{"compound": "Cu4ScMg", "space_group": "F-43m", "system": "-2% uniaxial deformation along [111]", "method": "SevenNet-l3i5 (machine-learned potential)", "volume [Å³ per atom]": 15}
{"compound": "TaHfTiSe6", "space_group": "P3m1", "method": "vdW-DF3-opt2", "volume [Å³ per atom]": 22}
{"compound": "ordered Ta0.5Nb0.5As2", "space_group": "Cm", "system": "+1.5% uniaxial deformation along [001]", "method": "GGA-PBEsol", "volume [Å³ per atom]": 18}
{"compound": "Y3CdN", "space_group": "Pm-3m", "method": "r2SCAN meta-GGA", "volume [Å³ per atom]": 22}
{"compound": "CsAsTe2", "space_group": "R3m", "method": "PET-MAD-S 1.6+D3(BJ) (machine-learned potential)", "volume [Å³ per atom]": 35}
{"compound": "Al3Pt2Rh", "space_group": "P4/mmm", "method": "PET-MAD-S 1.6 (machine-learned potential)", "volume [Å³ per atom]": 14}
{"compound": "InCuTiMg", "space_group": "P4mm", "method": "SG4", "volume [Å³ per atom]": 17}
{"compound": "InRh2Mg", "space_group": "Fm-3m", "method": "CHGNet 0.3.0 (machine-learned potential)", "volume [Å³ per atom]": 16}
{"compound": "Ag3Cd2", "space_group": "Immm", "system": "-1.5% uniaxial deformation along [001]", "method": "GGA-PBEsol", "volume [Å³ per atom]": 18}
{"compound": "Pb2ScLiO6", "space_group": "R3", "system": "-0.8% uniaxial deformation along [11-20]", "method": "MACE-MPA-0 (machine-learned potential)", "volume [Å³ per atom]": 13}
{"compound": "Mg2BaPAs", "space_group": "P3m1", "method": "GGA-PBEsol", "volume [Å³ per atom]": 26}
{"compound": "PdTa3", "space_group": "Pm-3n", "method": "GGA-PBEsol", "volume [Å³ per atom]": 17}